DFT results

Within DFT-r2SCAN, a neutral N vacancy in Li2Be8C3N2 (R-3m) (N-rich) is found to have an E$_{form}$ of 5.58 eV.
InP (P4$_2$/mnm) was studied in HSE06 with spin-orbit coupling, where its difference between the direct and fundamental band gaps (HSE06+SOC) equals 0.00 eV and its spin–orbit lowering of the HSE06 gap E$_g$ equals 0.03 eV.
Y3Sc2Ge3 (P63/mcm) was studied in DFT-r2SCAN (remark: the magnetic order is undecided), where its magnetization M equals 0.09 μ_B/atom.
InAsS$_4$ (I-4) was studied in HSE06+D3, where its calculated E$_{gap}$ equals 2.96 eV.